Crystal, System, Method, Remark, ε(+1/0) − E_VBM (orthorhombic Hf0.5Zr0.5O2) [eV], ε(0/-1) − E_VBM (orthorhombic Hf0.5Zr0.5O2) [eV]
interstitial H near the interface of orthorhombic Hf0.5Zr0.5O2(100) on amorphous Al2O3, "0.9 Å into the orthorhombic Hf0.5Zr0.5O2 from interface 2, bonded to 1 O at charge +1, bonded to 1 Al + 1 Hf + 1 Zr at charge -1", DFT-r2SCAN, "one site in one model; a metastable level in HSE06; the H stays a proton, with its electrons on the stack's own atoms; the same calculation in HSE06 missed its lab check", 4.20, 1.53